When HfSe6SnZr (P312) is calculated with PBE+D3(BJ) (remark: doubtful), the Voigt–Reuss–Hill shear modulus is 18.51 GPa, the modulus of elasticity (Hill average) is 46.57 GPa, the elastic stiffness coefficient c11 is 96.18 GPa, the elastic stiffness coefficient c12 is 28.13 GPa, the elastic stiffness coefficient c13 is 14.01 GPa and the elastic stiffness coefficient c33 is 31.41 GPa.